r²SCAN run on amorphous InGaZnO4, Zn atom (bonded to 4 O; 2.59 Å from the defect) at interstitial H (charge -1; as a hydroxyl; nearest metals In at 2.6 Å, Zn at 2.6 Å, Ga at 2.7 Å, Ga at 2.8 Å and In at 3.0 Å) (remark: such values missed their lab check; a learned potential made the glass; metals trap two of the electrons, and in HSE06 such forms are almost never as stable as charge +1; includes a lasting rearrangement of the glass) finished: ⁶⁷Zn quadrupolar coupling constant C_Q = 14.0 MHz, asymmetry ηQ of the quadrupole coupling tensor = 0.75